At the r2SCAN+SOC level, a (10-10)-oriented trigonal Ta2C surface (#162) (7.8 Å film) (remark: doubtful: it includes the strain energy of another functional's geometry) shows a surface energy of 3.53 J/m2.

At the r2SCAN level, monoclinic Pt2AuCu2Pd3 (#12) shows a volume of 14.6 Å³/atom.

At the r2SCAN level, cubic Sc3TlB (#221) shows a lattice constant a of 4.674 Å. When it is measured, a = 4.52 Å (antiperovskite).

According to HISS, neutral zirconium on the antimony site in trigonal Zr6GeSb2 (#157) (27-atom cell) has a density of states within about 0.4 eV of the Fermi level of 0.447 states/eV per atom.